Calculated properties

| Compound | Theory | Remark | Reaction energy (each species adsorbed separately) [eV] |
|---|---|---|---|
| formation of cyclo[CCCHCHCHCH]* and C2* from cyclo[C(CC)CCHCHCHCH]* on the Mo(111) facet | r²SCAN+rVV10//rev-vdW-DF2 | not checked against measurements | -0.55 |
| surface step CH2C(CH)O* + O* → CH2C(C)O* + OH* on the (10-11) face of ruthenium | r²SCAN+rVV10//rev-vdW-DF2 | not checked against measurements | -0.03 |